DFT results

DFT (r2SCAN) run on a-InGaZnO₄ (cooling rate 3 K/ps), Ga atom (bonded to 4 O; 2.70 Å from the defect) at interstitial H (charge -1; as H on metal; nearest metals In at 1.7 Å, Zn at 2.5 Å, Ga at 2.7 Å, Ga at 2.7 Å and Ga at 3.6 Å) (remark: not checked against measurements; a learned potential made the glass; usually not the lowest form at this charge; includes a lasting rearrangement of the glass; without the cell's charged background, about 0.2 eV higher per unit of positive charge; with the core hole its sign may differ) finished: initial-state ΔBE(Ga 1s) vs. the Ga mean in the defect-free film = -0.32 eV, change in the atom's initial-state Ga 1s binding energy on introducing the defect = -0.07 eV